We ran Boltzmann equation in r²SCAN+U, with Hg's mass set to 58.9 on HgFe2O4 (Fd-3m) (temperature: 300, mass of: Hg, mass: 58.9) and found that its mean width of the phonons, as a share of their frequency, at 300 K by the Boltzmann equation in r2SCAN+U, with one element's mass changed is 3.58 %, its share of the lattice thermal conductivity that is tunnelling between modes at 300 K by the Boltzmann equation in r2SCAN+U, with one element's mass changed is 11.23 %, its share of the heat-carrying phonons' scattering that is by four-phonon collisions at 300 K by the Boltzmann equation in r2SCAN+U, with one element's mass changed is 12.5 % and its free path beyond which half of the heat is carried at 300 K by the Boltzmann equation in r2SCAN+U, with one element's mass changed is 32.2 nm.